Calculated properties

We ran PBEsol on Cd4HgS4Se [R3m] and found that its incompressibility is 59 GPa.
When Li2GaBSe4 [I-4] is calculated with MACE-MPA-0 (machine-learned potential), the incompressibility is 40 GPa.
When CoNi3Ag2 [P2/m] is calculated with PBEsol, the incompressibility is 174 GPa.
We ran MACE-MPA-0 (machine-learned potential) on Ag2HgGeTeSSe2 [P1] and found that its incompressibility is 30 GPa.
When Lu3BiO4Br4 [I4mm] is calculated with SevenNet-l3i5+D3(BJ) (machine-learned potential), the incompressibility is 39 GPa.
When HgMg5S4Te2 [R3] is calculated with HISS, the incompressibility is 51 GPa.
We ran HSE06 on MgLaScIn [F-43m] and found that its incompressibility is 53 GPa.
We ran SG4 on SrCaNCl [P-3m1] and found that its incompressibility is 56 GPa.